| formula | symmetry | case | functional | calculated E<sub>g</sub> [eV] |
|---|---|---|---|---|
| CaZnGa<sub>2</sub>Al | I-4m2, No. 119 | -1.5% biaxial strain in the (001) plane | r2SCAN | 0.0 |
| CoNiAl2 | P4/mmm | on the lattice of CoNiZn2 | HSE06 | 0.0 |